Simulation summary

r2SCAN gives Ba2IrO5 in Pnma a rms displacement along one axis at 298 K (Ba) of 0.090 Å, a rms displacement along one axis at 298 K (Ir) of 0.063 Å and a rms displacement along one axis at 298 K (O) of 0.102 Å.
r2SCAN gives monoclinic AgCuScF6 (silver copper scandium fluoride) in C2/c a rms displacement along one axis at 298 K (Ag) of 0.142 Å, a rms displacement along one axis at 298 K (Cu) of 0.130 Å, a rms displacement along one axis at 298 K (Sc) of 0.127 Å and a rms displacement along one axis at 298 K (F) of 0.158 Å.
r2SCAN+rVV10 gives monoclinic Ba5SrS6 (barium strontium sulfide) in C2/m a rms displacement along one axis at 298 K (Ba) of 0.099 Å, a rms displacement along one axis at 298 K (Sr) of 0.101 Å and a rms displacement along one axis at 298 K (S) of 0.104 Å.
r2SCAN predicts that cubic Ti7TaC8 (titanium tantalum carbide) in Fm-3m has a rms displacement along one axis at 298 K (Ti) of 0.050 Å, a rms displacement along one axis at 298 K (Ta) of 0.045 Å and a rms displacement along one axis at 298 K (C) of 0.056 Å.
r2SCAN+rVV10 predicts that monoclinic ordered WTe1.5Se0.5 in Pm has a rms displacement along one axis at 298 K (W) of 0.076 Å, a rms displacement along one axis at 298 K (Te) of 0.085 Å and a rms displacement along one axis at 298 K (Se) of 0.086 Å.
r2SCAN gives BiGeF7 in P21 a rms displacement along one axis at 298 K (Bi) of 0.083 Å, a rms displacement along one axis at 298 K (Ge) of 0.079 Å and a rms displacement along one axis at 298 K (F) of 0.128 Å.
r2SCAN predicts that chalcopyrite TlCuS2 has a rms displacement along one axis at 298 K (Tl) of 0.118 Å, a rms displacement along one axis at 298 K (Cu) of 0.128 Å and a rms displacement along one axis at 298 K (S) of 0.106 Å.
r2SCAN gives tetragonal CdZnSi2P4 in I-4 a rms displacement along one axis at 298 K (Cd) of 0.101 Å, a rms displacement along one axis at 298 K (Zn) of 0.098 Å, a rms displacement along one axis at 298 K (Si) of 0.078 Å and a rms displacement along one axis at 298 K (P) of 0.081 Å.
r2SCAN gives cubic MnCoRhGe (manganese cobalt rhodium germanide) in F-43m a rms displacement along one axis at 298 K (Mn) of 0.065 Å, a rms displacement along one axis at 298 K (Co) of 0.069 Å, a rms displacement along one axis at 298 K (Rh) of 0.065 Å and a rms displacement along one axis at 298 K (Ge) of 0.068 Å.
r2SCAN+rVV10 gives tetragonal Ag2ScInSe4 (silver scandium indium selenide) in I-4 a rms displacement along one axis at 298 K (Ag) of 0.240 Å, a rms displacement along one axis at 298 K (Sc) of 0.146 Å, a rms displacement along one axis at 298 K (In) of 0.156 Å and a rms displacement along one axis at 298 K (Se) of 0.171 Å.
r2SCAN predicts that trigonal AlGeO3 in P-31m has a rms displacement along one axis at 298 K (Al) of 0.062 Å, a rms displacement along one axis at 298 K (Ge) of 0.056 Å and a rms displacement along one axis at 298 K (O) of 0.069 Å.
r2SCAN+rVV10 predicts that tetragonal CuInSiSe4 in I-4 has a rms displacement along one axis at 298 K (Cu) of 0.134 Å, a rms displacement along one axis at 298 K (In) of 0.111 Å, a rms displacement along one axis at 298 K (Si) of 0.102 Å and a rms displacement along one axis at 298 K (Se) of 0.109 Å.
r2SCAN gives trigonal BaCa2O3 (barium calcium oxide) in P-3m1 a rms displacement along one axis at 298 K (Ba) of 0.088 Å, a rms displacement along one axis at 298 K (Ca) of 0.079 Å and a rms displacement along one axis at 298 K (O) of 0.089 Å.
r2SCAN+rVV10 gives Sr2CaMgSe4 in P2/m a rms displacement along one axis at 298 K (Sr) of 0.095 Å, a rms displacement along one axis at 298 K (Ca) of 0.095 Å, a rms displacement along one axis at 298 K (Mg) of 0.128 Å and a rms displacement along one axis at 298 K (Se) of 0.094 Å.
r2SCAN+rVV10 predicts that rhombohedral SrAl2As2 (strontium aluminum arsenide) in R-3m has a rms displacement along one axis at 298 K (Sr) of 0.093 Å, a rms displacement along one axis at 298 K (Al) of 0.092 Å and a rms displacement along one axis at 298 K (As) of 0.085 Å.
r2SCAN gives tetragonal Ba-122 (BaFe2As2) in I4/mmm a rms displacement along one axis at 298 K (Ba) of 0.105 Å, a rms displacement along one axis at 298 K (Fe) of 0.091 Å and a rms displacement along one axis at 298 K (As) of 0.089 Å.